Simulation summary

## hexagonal Bi2Ge3O9 (P63/m), As_Bi defect, 1 out of 4
r²SCAN+D3(BJ) results
lattice parameter along the a axis: 6.989 angstrom
avg. dopant–NN distance (3 neighbors): 1.813 angstrom
ΔV/V (per-atom volumes): -0.113 %